Within optB88-vdW//rev-vdW-DF2, the reaction Rh(EtCp)(chd)(g) + 13 O2(g) → Rh(s) + 13 CO2(g) + 17/2 H2(g) (chd: 1,3-cyclohexadiene) (remark: this method missed its lab check, putting depositions too far uphill) is found to have a ΔE_el for the reaction of -51.39 eV, a reaction Gibbs energy at 200 °C with all gaseous species at partial pressures of 1 bar of -56.64 eV, a reaction Gibbs energy at 300 °C with all gaseous species at partial pressures of 1 bar of -57.49 eV and a reaction Gibbs energy at 400 °C with all gaseous species at partial pressures of 1 bar of -58.37 eV.

the reaction Mo(N(CH3)2)4(g) + 3 (CH3)3CNH2(g) → Mo(s) + 3 CH3C(CH2)CH3(g) + HN(CH3)2(g) + 6 HCN(g) + 10 H2(g) was studied in optB88-vdW//rev-vdW-DF2 (remark: this method missed its lab check, putting depositions too far uphill), where its ΔE_el for the reaction equals 13.63 eV, its reaction Gibbs energy at 200 °C with all gaseous species at partial pressures of 1 bar equals 0.17 eV, its reaction Gibbs energy at 300 °C with all gaseous species at partial pressures of 1 bar equals -2.07 eV and its reaction Gibbs energy at 400 °C with all gaseous species at partial pressures of 1 bar equals -4.34 eV.

Within RPBE//rev-vdW-DF2, the reaction 1/3 Ru3(CO)12(g) → Ru(s) + 4 CO(g) (remark: this method missed its lab check, putting depositions too far uphill) is found to have a ΔE_el for the reaction of 2.75 eV, a reaction Gibbs energy at 200 °C with all gaseous species at partial pressures of 1 bar of -0.05 eV, a reaction Gibbs energy at 300 °C with all gaseous species at partial pressures of 1 bar of -0.58 eV and a reaction Gibbs energy at 400 °C with all gaseous species at partial pressures of 1 bar of -1.11 eV.